Simulation summary

| formula | space group | theory | formation energy from the elements [eV per atom] |
|---|---|---|---|
| MoRu2Al | #225 | LDA | -0.30 |